Computed values

Y-O bond scission by aqueous OH⁻ in Y(OH)2(H2O)-OSi(OH)3 (a model cluster for Y silicate) (3 more waters included explicitly, 1 mol dm⁻³ etchant, proceeds by hydrolysis) was studied in r2SCAN-D4/SMD//B3LYP-D4 (remark: this method missed its lab check; includes the metal's uptake of water; the metal may hold too few waters; forms with a further bridge, which can be much lower, were left out), where its Gibbs energy of the product complex relative to the separated reactants (25 °C) equals -56.4 kJ/mol.
the aqueous cleavage of the Si-Ge bond of Si(GeH3)(OH)F-GeH3 (a cluster model of SiGe) by OH⁻ (3 further explicit waters, etchant at 1 mol/L, associative path) was studied in PBE0-D3(BJ)/SMD//B3LYP-D4 (remark: this method missed its lab check), where its Gibbs energy of the product complex relative to the separated reactants (25 °C) equals -106.0 kJ/mol.
Within LC-ωPBE-D3(BJ)/SMD//B3LYP-D4, the aqueous cleavage of the Si-O bond of SiF3-OSi(OH)3 (a cluster model of SiO2) by H3PO4 with H3O⁺ (3 further explicit waters, etchant at 1 mol/L, its parts already together, associative path) (remark: this method missed its lab check) is found to have a Gibbs energy of the product complex relative to the separated reactants (25 °C) of 31.5 kJ/mol.
aqueous-phase scission of the Si-N linkage of the cluster Si(OH)F2-NHSiH3 (model for Si3N4) by HO2⁻, keeping the anion's O-O bond unbroken (microsolvated by 3 extra waters, 1 mol/L etchant, associative route) was studied in LC-ωPBE-D3(BJ)/SMD//B3LYP-D4 (remark: this method missed its lab check), where its Gibbs energy of the product complex relative to the separated reactants (25 °C) equals -54.9 kJ/mol.
Within r2SCAN-D4/SMD//B3LYP-D4, the cleavage of the Zr–O bond by aqueous HF2⁻ in the Zr(OH)3-OZr(OH)3 cluster model of ZrO2 (6 extra explicit H2O, [etchant] = 1 M, incoming ligand coordinates to the metal first) (remark: this method missed its lab check; includes the metal's uptake of water; the metal may hold too few waters; forms with a further bridge, which can be much lower, were left out) is found to have a Gibbs energy of the product complex relative to the separated reactants (25 °C) of -127.9 kJ/mol.
the aqueous cleavage of the Si-Si bond of SiH3-SiH3 (a cluster model of silicon) by water (6 further explicit waters, in pure water, associative path) was studied in LC-ωPBE-D3(BJ)/SMD//B3LYP-D4 (remark: this method missed its lab check), where its Gibbs energy of the product complex relative to the separated reactants (25 °C) equals -46.1 kJ/mol.
Within ωB97M-V/SMD//B3LYP-D4, the reaction of H2SO4 with MoO2(OH)–OMoO2OH (model compound for MoO3) that cleaves the Mo–O linkage in aqueous solution (reactants plus 3 explicit H2O, preformed etchant complex conc. 1 M, incoming group attaches to the metal first) (remark: this method missed its lab check; includes the metal's uptake of water; the metal may hold too few waters; forms with a further bridge, which can be much lower, were left out) is found to have a Gibbs energy of the product complex relative to the separated reactants (25 °C) of 15.6 kJ/mol.
Within ωB97M-V/SMD//B3LYP-D4, aqueous Ti-O scission with the HF/H3O⁺ pair as the etchant (Ti(OH)F2-OTi(OH)3 cluster for TiO2) (reactants plus 3 explicit H2O, preformed etchant complex conc. 1 M, incoming group attaches to the metal first) (remark: this method missed its lab check; includes the metal's uptake of water; the metal may hold too few waters; forms with a further bridge, which can be much lower, were left out) is found to have a Gibbs energy of the product complex relative to the separated reactants (25 °C) of -67.4 kJ/mol.
the cleavage of the Y-O bond in Y(OH)2(H2O)-OSi(OH)3 (a model cluster for Y silicate) by aqueous HCl (reactants plus 3 explicit H2O, preformed etchant complex conc. 1 M, incoming group attaches to the metal first) was studied in ωB97M-V/C-PCM//B3LYP-D4 (remark: this method missed its lab check; includes the metal's uptake of water; the metal may hold too few waters; forms with a further bridge, which can be much lower, were left out), where its Gibbs energy of the product complex relative to the separated reactants (25 °C) equals -138.1 kJ/mol.
the wet-etch reaction in which aqueous OH⁻ breaks the Si-Si bond of silicon modeled as a SiH2(SiH3)-SiH3 cluster (microsolvated by 6 extra waters, 1 mol/L etchant, associative route) was studied in PBE0-D3(BJ)/SMD//B3LYP-D4 (remark: this method missed its lab check), where its Gibbs energy of the product complex relative to the separated reactants (25 °C) equals -52.2 kJ/mol.
Within LC-ωPBE-D3(BJ)/SMD//B3LYP-D4, the rupture of the Si–N linkage of Si(NH2)3–NH2 (a molecular model of silicon nitride) on reaction with the F⁻ ion in water (microsolvated by 6 extra waters, 1 mol/L etchant, associative route) (remark: this method missed its lab check) is found to have a Gibbs energy of the product complex relative to the separated reactants (25 °C) of -36.8 kJ/mol.
the aqueous cleavage of the Si-Ge bond of Si(GeH3)(OH)2-GeH3 (a cluster model of SiGe) by HF2⁻ (1 further explicit water, etchant at 1 mol/L, associative path) was studied in ωB97M-V/SMD//B3LYP-D4 (remark: this method missed its lab check; with so few waters the separated reactants lie too high, so the etchant seems too reactive), where its Gibbs energy of the product complex relative to the separated reactants (25 °C) equals -86.7 kJ/mol.